| Compound | Symmetry | Case | Functional | Remark | Result |
|---|---|---|---|---|---|
| MgCd2ZnO4 | P2/m | neutral Cd-on-Zn antisite, 32-atom cell | DD-RSH-CAM | - | computed largest gap near E_F 2.840 eV; computed ε(lowest unoccupied) − ε(highest occupied) 2.840 eV |
| BaTi4O6 | P4/mmm | - | r²SCAN | - | length of lattice vector a 4.008 Å; c-axis length 8.236 Å |
| In2Ti2O7 | C2/m | P_O (2-fold site), 1 in 21 | r²SCAN | - | net spin magnetic moment per cell 1 Bohr magnetons; maximum local spin moment 0.364 Bohr magnetons |
| In2AlGaNAs3 | Aem2 | - | PET-OMat-S (machine-learned potential) | - | volume 22.6 Å^3/atom |
| CaZnHf2N4 | Cmcm | In substituting for Zn, 1 in 4 | TM | doubtful: it includes the strain energy of another functional's geometry | energy of substitution 2.46 eV |
| lutetium orthoniobate | C2/m | (001) surface, 20.2 Å film | HSE | - | specific surface energy 1.06 J/m2 |
| Tl4InBr5 | I4/m | - | vdW-DF2 | - | harmonic average of the effective mass of holes over crystal directions 0.508 m0 |
| ThPd2Ge2 | I4/mmm | - | MACE-MPA-0 (machine-learned potential) | - | heat of formation -0.82 eV per atom |
| Cr2SbTe6 | P-31m | (11-20) surface, 3.5 Å film | GGA-PBEsol | not the ground state; doubtful | spin polarization ratio near the Fermi energy 55.80 % |
| orthorhombic calcium titanium oxide | - | In_Ca, 1 in 8 | HSE | - | energy of substitution 5.50 eV |
| Ba2La2CuAgO8 | Amm2 | - | mBEEF | - | density of electronic states g(E) within roughly 0.4 eV on either side of the Fermi level 0.246 states/eV per atom |
| Ba2GeP2 | P21/c | Al_Ge, 1 in 8 | HSE | - | computed largest gap near E_F 0.561 eV; computed ε(lowest unoccupied) − ε(highest occupied) 0.561 eV; net spin magnetic moment per cell 1 Bohr magnetons; maximum local spin moment 0.094 Bohr magnetons |